Computed values

Nb2Ni3Si (space group P63/mmc), (10-10) surface, 12.5 Å film
functional: HSE06
DOS within ~0.2 eV of E_F: 0.817 states/eV per atom